Computed values

* Lu4Hf3O12 (P-1): r²SCAN r2SCAN gap without the coupling 4.90 eV
* Ba2WO3F4 (Cc, #9): r²SCAN r2SCAN gap without the coupling 4.24 eV